Calculated properties

## Sc5Ni (C2/m)
DFT-PBEsol results
N(E) within ~0.2 eV of E_F: 1.339 states/eV per atom

## Ti3SiC (Cmcm)
optB88-vdW results
N(E) within ~0.2 eV of E_F: 0.643 states/eV per atom

## HfNbSe2Te2 (P3m1)
r2SCAN+rVV10 results
N(E) within ~0.2 eV of E_F: 0.517 states/eV per atom

## TiAl2 (Cmcm)
HSEsol results
N(E) within ~0.2 eV of E_F: 0.500 states/eV per atom